First-principles data

Within DFT (r2SCAN), intermetallic MgIn2Ga (Cmcm) is found to have a net magnetization of 0.00 μB per atom. CdSb (R-3m) was studied in r²SCAN+D4, where its heat of formation equals 0.00 eV/atom. Experimentally, CdSb (Pbca) has a formation enthalpy of -14.39 kJ/mol. The (110) surface plane of intermetallic Ti4MoNi3 (Pmm2) (nonmagnetic calculation) was studied in DFT (r2SCAN) (remark: perhaps lowered by a distortion), where its surface energy γ equals 1.95 J/m^2. Within r²SCANh, Tl6Mg5PdO16 (P2/m) is found to have a net magnetization of 0.00 μB per atom. silver nickel iron fluoride (AgNiFe9F30) (P-1) was studied in r²SCAN+U, where its mean atomic volume equals 13.6 A^3/atom. Ga2HfO3 (Cmcm) was studied in DFT (r2SCAN), where its calculated Eg^dir equals 0.16 eV. Within r²SCAN+rVV10, Sc2SnO5 (C2/c) is found to have a mean atomic volume of 11.6 A^3/atom. Ba3CaGeN4 (P2_1/c) was studied in DFT (r2SCAN), where its heat of formation equals -0.74 eV/atom. nickel hafnium oxide (Ni2HfO4) (Cmcm) was studied in r²SCAN+U, where its D_calc equals 8.54 g/cc and its formation energy ΔEcp relative to the most competing phases equals 100 meV/atom. Within r²SCAN+U+rVV10, FeTaO4 (P2/c) is found to have a bulk modulus K of 190 GPa. marcasite-type ruthenium dinitride was studied in DFT (r2SCAN), where its heat of formation equals 0.26 eV/atom. Within DFT (r2SCAN), RaSiF6 (F-43m) is found to have a mean atomic volume of 17.1 A^3/atom.